DFT results

Ag2Mg3Sr2 (C2/m) by r2SCAN meta-GGA -> average volume of strontium atoms by Bader partitioning 23.2 Å3, average volume of magnesium atoms by Bader partitioning 17.1 Å3, average volume of silver atoms by Bader partitioning 47.4 Å3